DFT results

With rev-vdW-DF2, we obtain for the elementary step CH₂C(C)C(C)CH₂O* → CH₂C(C)C(C)CH₂* + O* on O-covered Ru(0001) with 11.8 preadsorbed O atoms per nm² (slab cell with a surface area of 1.02 nm²) (remark: not checked against measurements) a reaction energy relative to isolated adsorbed species, without coadsorbate interactions of -0.90 eV.
With RPBE//rev-vdW-DF2, we obtain for *MoOF₃ → *MoOF₂ + *F over Mo(111) (remark: this method puts whole depositions too far uphill) a reaction energy relative to isolated adsorbed species, without coadsorbate interactions of -0.76 eV.
With r2SCAN+rVV10, we obtain for the reaction Ru(chd)(CO)2* + H2 → Ru(chd)(CO)(H2)* + CO on methylated amorphous SiO2 (a model of SiOCH), with 2.8 Si-CH3 and 1.4 OH per nm², carrying the product of Ru(chd)(CO)3 → Ru(chd)(CO)2* + CO (in-plane cell area 1.45 nm²) (remark: not checked against measurements; one patch of a glass that a learned potential made; the slab may have a lower form) a reaction energy from the separated reactants to the adsorbed products of 1.26 eV, a reaction energy between isolated reactants and isolated products of 1.46 eV and a desorption energy E_des of the gas-phase product of 0.20 eV.